Calculated properties

Crystal	Space group	Case	Theory	Modulus of elasticity in shear [GPa]	Elastic modulus (E) [GPa]
Mn3HF5	I4_1md, no. 109	-	r2SCAN+U	28	76
intermetallic Fe2RhAu2	I4/mmm, no. 139	-	r²SCAN	32	91
lanthanum iron germanide LaFeGe3	I4mm, no. 107	-	r²SCAN	51.6	129
TaIr	P4/mmm	-	PBE	112.7	298
NaBH4	R-3m, no. 166	-	PBE	10	24
vanadium tungsten gallium carbide V4WGaC4	P-6m2, no. 187	-	r²SCAN	179	437
intermetallic VOs	Pm-3m, no. 221	-	PBE	116	307
LaIrIn	P-62m	-	PBE	30.3	82
iridium bismuth arsenide Ir4BiAs3	Imm2, no. 44	-	r²SCAN	42	117
NaAl(CO3)2	C2/c, no. 15	-	r2SCAN+rVV10	50	126
Cd2P6O17	P21/c	-	r2SCAN+rVV10	26	65
GeOF2	Cmc2_1, no. 36	-	r2SCAN+rVV10	39	97
CeNi4Zn	P-6m2	-	r²SCAN	61.8	162
Hf2Al3C3N	P6_3/mmc, no. 194	-	PBE	125	308
gadolinium tantalum niobium carbide GdTaNb3C5	R3m, no. 160	-	r²SCAN	187	454
ordered Rb0.5Li0.5SbO3	R-3, no. 148	-	r2SCAN+rVV10	45	114
titanium bismuth antimonide Ti6BiSb	R-3, no. 148	-	PBE	31	84
LiBC	P6_3/mmc, no. 194	-	r²SCAN	140	324
rubidium cobalt nickel arsenide RbCo2Ni2As2	R-3m, no. 166	-	r²SCAN	27	72
tantalum nickel boride TaNiB	P-62m, no. 189	-	r²SCAN	148.4	380
CsGdPt4Ga2	P-6m2	-	r²SCAN	22	58
thallium silver sulfide TlAgS2	I-42d, no. 122	-	r2SCAN+rVV10	12	33
Sc2Ru3Os	P63/mmc	-	r²SCAN	54	150
intermetallic NbMoBe4	P-3m1, no. 164	-	r²SCAN	137	328
intermetallic YHg2	I4/mmm, no. 139	-	r²SCAN	23	63
thorium cobalt aluminum germanide ThCoAl2Ge	I4mm, no. 107	-	r²SCAN	64	161
titanium ruthenium palladium antimonide Ti3Ru2PdSb3	Imm2, no. 44	-	r²SCAN	41	113
EuSiO3	Pm-3m, no. 221	-	PBE	123	299
copper palladium telluride CuPd2Te2	Cmcm, no. 63	no spin	r²SCAN	19	55
pyrite-type NiS2	Pa-3, no. 205	-	r²SCAN	70	168
GdZr2B6	P6/mmm	-	r²SCAN	209	472
strontium ruthenium germanide SrRu2Ge2	I4/mmm, no. 139	-	r²SCAN	58	140